r2SCAN predicts that the Σ37 (750)[001] symmetric tilt grain boundary in fcc Cu has a minimum Cu-Cu distance of 2.27 Å.